First-principles data

At the DD-r2SCAN level, the Ni interstitial in monoclinic HfO₂ (overall spin moment 1 μB when the defect charge is +3, 0 μB when it is +2) (remark: such values missed their lab check) shows a Franck–Condon shift dFC in charge state +3, from the geometry of charge state +2 of 0.85 eV, a Huang–Rhys factor S for relaxation in charge state +3 from the geometry of charge state +2 of 23, an energy of the effective phonon mode at charge +3, 1D configuration coordinate for the +3/+2 transition of 29 meV, a Franck–Condon shift dFC in charge state +2, from the geometry of charge state +3 of 0.95 eV, a Huang–Rhys factor S for relaxation in charge state +2 from the geometry of charge state +3 of 23 and an energy of the effective phonon mode at charge +2, 1D configuration coordinate for the +3/+2 transition of 33 meV.